Simulation summary

* amorphous HfO2 with 6.7 OH per nm², reaction Hf(NMe2)4 → HfC8H24N4(H)* (in which the surface's O-H bond parts, with what it took from the surface in brackets; Hf(NMe2)4 = tetrakis(dimethylamido)hafnium) at a full inhibitor layer of 1,2,4-triazole (bound by triazole + OH* → C2H2N3* + H2O; 4.2 per nm²), 1.19 nm² cell, gas at 10 Pa: transition-state theory on optB88-vdW//r2SCAN+rVV10 (remark: not checked against measurements; one patch of a glass that a learned potential made; with estimated vibrations) Arrhenius activation energy of the reaction from the adsorbed state (250 °C) 0.50 eV, log10 of the rate constant of the reaction from the adsorbed state in s⁻¹ (250 °C) 8.3, log10 of the reverse rate constant in s⁻¹ (250 °C) 4.8, log10 of the forward rate per site in s⁻¹, ignoring the reverse reaction (250 °C) 3.9
* bare W(110), reaction Ta(NMe2)5 → Ta(NMe2)4* + NMe2* (Ta(NMe2)5 = pentakis(dimethylamido)tantalum) at a full inhibitor layer of aniline (bound by aniline → C6H6N* + ½ H2; 2.0 per nm²), less one molecule per cell,, 1.48 nm² cell, gas at 10 Pa: transition-state theory on optB88-vdW//r2SCAN+rVV10 (remark: not checked against measurements; a lower path may exist; with estimated vibrations) Arrhenius activation energy of the reaction from the adsorbed state (250 °C) 0.84 eV, log10 of the rate constant of the reaction from the adsorbed state in s⁻¹ (250 °C) 1.5, log10 of the forward rate per site in s⁻¹, ignoring the reverse reaction (250 °C) -2.4
* bare Ru(0001), reaction AlH3(NMe3) → AlH2(NMe3)* + H* (AlH3(NMe3) = trihydrido(trimethylamine)aluminium) at a full inhibitor layer of aniline (bound by aniline → C6H6N* + ½ H2; 1.9 per nm²), 1.57 nm² cell, gas at 10 Pa: transition-state theory on rev-vdW-DF2//r2SCAN+rVV10 (remark: not checked against measurements; with estimated vibrations) Arrhenius activation energy of the reaction from the adsorbed state (250 °C) 0.21 eV, log10 of the rate constant of the reaction from the adsorbed state in s⁻¹ (250 °C) 11.1, log10 of the reaction probability per collision (250 °C) 0.0
* a-Al<sub>2</sub>O<sub>3</sub> slab with 7.2 surface OH per nm², reaction [C4H9O3P]H* + Hf(NMe2)4 → [C4H9O3P]Hf(NMe2)3* + HNMe2 (Hf(NMe2)4 = tetrakis(dimethylamido)hafnium) at a full inhibitor layer of butylphosphonic acid (bound by BuPO3H2 + OH* → PC4H10O3* + H2O; 5.4 per nm²), supercell area 1.11 nm², p<sub>gas</sub> = 10 Pa: transition-state theory on r2SCAN+rVV10 (remark: not checked against measurements; from a constrained structure, not a true saddle; one patch of a glass that a learned potential made; the reference layer relaxed to a lower form; the slab has a lower form; the top may be a constrained point on the way into the layer; with estimated vibrations) Arrhenius activation energy of the reaction from the adsorbed state (250 °C) 1.08 eV, log10 of the prefactor of the reaction from the adsorbed state in s⁻¹ (250 °C) 9.9, log10 of the rate constant of the reaction from the adsorbed state in s⁻¹ (250 °C) -0.5, log10 of the reaction probability per collision (250 °C) -14.3
* methylated amorphous SiO<sub>2</sub> with 2.8 Si-CH<sub>3</sub>/nm² and 1.4 OH/nm² (model of SiOCH), reaction OH* + Hhfac → hfac* + H2O (Hhfac = hexafluoroacetylacetone (enol)), supercell area 1.45 nm², p<sub>gas</sub> = 10 Pa: transition-state theory on rev-vdW-DF2//r2SCAN+rVV10 (remark: this method missed its lab check on sticking probabilities; one patch of a glass that a learned potential made; the slab may have a lower form) Arrhenius activation energy of the reaction from the adsorbed state (250 °C) 1.19 eV, log10 of the rate constant of the reaction from the adsorbed state in s⁻¹ (250 °C) 1.1, log10 of the reverse rate constant in s⁻¹ (250 °C) 7.4, log10 of the reaction probability per collision (250 °C) -11.1
* a-Si<sub>3</sub>N<sub>4</sub> with an areal density of 4.3 per nm² for NH<sub>2</sub> and 4.3 per nm² for NH, reaction Ru(dmbd)(CO)3 → RuC9H10O3(NH2)* (in which the surface's Si-N bond parts, with what it took from the surface in brackets; Ru(dmbd)(CO)3 = tricarbonyl(2,3-dimethylbutadiene)ruthenium) at a full inhibitor layer of acetic acid (bound by AcOH + NH2* → C2H3O2* + NH3; 4.3 per nm²), supercell area 1.16 nm², p<sub>gas</sub> = 10 Pa: transition-state theory on optB88-vdW//r2SCAN+rVV10 (remark: not checked against measurements; its edge-sharing tetrahedra may be unusually reactive; one patch of a glass that a learned potential made; the slab has a lower form; with estimated vibrations) Arrhenius activation energy of the reaction from the adsorbed state (250 °C) 1.72 eV, log10 of the rate constant of the reaction from the adsorbed state in s⁻¹ (250 °C) -5.5, log10 of the reverse rate constant in s⁻¹ (250 °C) -1.7, log10 of the reaction probability per collision (250 °C) -16.2
* native oxide of tungsten, modeled as amorphous WO<sub>3</sub> with 4.1 OH per nm², reaction O-H* + Ru(C6H6)(chd) → O-Ru(C6H6)(chd·H)* (Ru(C6H6)(chd) = (benzene)(1,3-cyclohexadiene)ruthenium), supercell area 1.46 nm², p<sub>gas</sub> = 10 Pa: transition-state theory on r2SCAN+rVV10 (remark: this method missed its lab check on sticking probabilities; a lower path may exist; one patch of a glass that a learned potential made; the saddle may be that of another motion) Arrhenius activation energy of the reaction from the adsorbed state (250 °C) 0.21 eV, log10 of the prefactor of the reaction from the adsorbed state in s⁻¹ (250 °C) 12.7, log10 of the rate constant of the reaction from the adsorbed state in s⁻¹ (250 °C) 10.7, log10 of the reverse rate constant in s⁻¹ (250 °C) 9.7, log10 of the forward rate per site in s⁻¹, ignoring the reverse reaction (250 °C) 4.1
* amorphous TiO2 with 4.1 OH per nm², reaction Ru(dmbd)(CO)3 → Ru(dmbd)(CO)2* + CO (Ru(dmbd)(CO)3 = tricarbonyl(2,3-dimethylbutadiene)ruthenium), 1.46 nm² cell, gas at 10 Pa: transition-state theory on rev-vdW-DF2//r2SCAN+rVV10 (remark: this method missed its lab check on sticking probabilities; one patch of a glass that a learned potential made; with estimated vibrations) Arrhenius activation energy of the reaction from the adsorbed state (250 °C) 1.71 eV, log10 of the rate constant of the reaction from the adsorbed state in s⁻¹ (250 °C) -3.3, log10 of the reverse rate constant in s⁻¹ (250 °C) 8.8, log10 of the reaction probability per collision (250 °C) -14.7
* Si0.5Ge0.5(100)-(2×1), with one H on each dimer atom, reaction Si-H* + aniline → Si-NHPh* + H2, 1.22 nm² cell, gas at 10 Pa: transition-state theory on ωB97M-V//r2SCAN+rVV10 (remark: r2SCAN+rVV10 missed its lab check on sticking probabilities; one random arrangement of the alloy) Arrhenius activation energy of the reaction from the adsorbed state (250 °C) 1.67 eV, log10 of the rate constant of the reaction from the adsorbed state in s⁻¹ (250 °C) -4.6, log10 of the reverse rate constant in s⁻¹ (250 °C) -7.7, log10 of the reaction probability per collision (250 °C) -17.1
* a-Ta<sub>2</sub>O<sub>5</sub> slab with 4.7 surface OH per nm², reaction O-H* + Ru(EtCp)(dmpd) → O-Ru(EtCp)* + Hdmpd (Ru(EtCp)(dmpd) = (2,4-dimethylpentadienyl)(ethylcyclopentadienyl)ruthenium), supercell area 1.27 nm², p<sub>gas</sub> = 10 Pa: transition-state theory on ωB97M-V//r2SCAN+rVV10 (remark: r2SCAN+rVV10 missed its lab check on sticking probabilities; a lower path may exist; one patch of a glass that a learned potential made; the saddle may be that of another motion; the slab has a lower form; with estimated vibrations) Arrhenius activation energy of the reaction from the adsorbed state (250 °C) 0.77 eV, log10 of the rate constant of the reaction from the adsorbed state in s⁻¹ (250 °C) 5.5, log10 of the reverse rate constant in s⁻¹ (250 °C) 10.8, log10 of the forward rate per site in s⁻¹, ignoring the reverse reaction (250 °C) 4.0
* clean (110) surface of molybdenum, reaction HfCl4 → HfCl3* + Cl*, supercell area 1.12 nm², p<sub>gas</sub> = 10 Pa: transition-state theory on r2SCAN+rVV10 (remark: this method missed its lab check on sticking probabilities; an unconfirmed saddle; with estimated vibrations) Arrhenius activation energy of the reaction from the adsorbed state (250 °C) 0.09 eV, log10 of the prefactor of the reaction from the adsorbed state in s⁻¹ (250 °C) 13.1, log10 of the rate constant of the reaction from the adsorbed state in s⁻¹ (250 °C) 12.2, log10 of the forward rate per site in s⁻¹, ignoring the reverse reaction (250 °C) 4.1
* hydroxylated monoclinic ZrO<sub>2</sub>(-111) with 4.5 bridging OH nm⁻², reaction Mo(CO)6 → Mo(CO)5* + CO, supercell area 1.33 nm², p<sub>gas</sub> = 10 Pa: transition-state theory on r2SCAN+rVV10 (remark: this method missed its lab check on sticking probabilities) Arrhenius activation energy of the reaction from the adsorbed state (250 °C) 1.01 eV, log10 of the prefactor of the reaction from the adsorbed state in s⁻¹ (250 °C) 12.6, log10 of the rate constant of the reaction from the adsorbed state in s⁻¹ (250 °C) 2.9, log10 of the reverse rate constant in s⁻¹ (250 °C) 6.5, log10 of the reaction probability per collision (250 °C) -8.3